Computed values

When Y2RuAg2 (space group I4/mmm) is calculated with DFT-r2SCAN, the bulk modulus K is 95 GPa.

When TiSn(PO4)2 (space group No. 11) is calculated with r2SCAN+rVV10, the bulk modulus K is 56 GPa.

We ran DFT-r2SCAN on the nickel zirconium sulfide NiZr3S6 (space group No. 148) and found that its bulk modulus K is 69 GPa.

We ran DFT-r2SCAN on the yttrium tantalum rhodium germanide Y2TaRh4Ge3 (space group No. 115) and found that its bulk modulus K is 158 GPa.

When intermetallic VRh5Zn2 (space group No. 139) is calculated with DFT-r2SCAN, the bulk modulus K is 229 GPa.

We ran DFT-r2SCAN on the cesium bismuth oxide Cs6Bi4O9 (space group No. 2) and found that its bulk modulus K is 21 GPa.

When the nickel gold arsenide NiAuAs4 (space group No. 14) is calculated with DFT-r2SCAN, the bulk modulus K is 113 GPa.

When KZnBr3·2H2O (space group No. 14) is calculated with DFT-r2SCAN, the bulk modulus K is 14 GPa.